DyNb2Al4 (space group I4/mmm) | PBEsol | E_form: -0.40 eV atom⁻¹